Calculated properties

Q: What does the Boltzmann equation for a metal (r²SCAN, scaled by Ziman's formula, with PBEsol's spin-orbit correction) give for NaCl-type SbSc (spin-orbit: if heavy)?
A: The electrical resistivity due to phonon scattering at 77 K in the Ziman approximation, using r2SCAN with any correction for spin-orbit interaction is 2.36 μΩ cm.